Simulation summary

Calculations on a substitutional As dopant paired with C at an interstitial site in diamond cubic Si (charge +1, C1 symmetry, local vibrational mode: the highest of 2) with RPBE at r2SCAN's lattice yield a harmonic wavenumber for a supercell of 64 lattice sites with single-k-point sampling of 977 cm-1.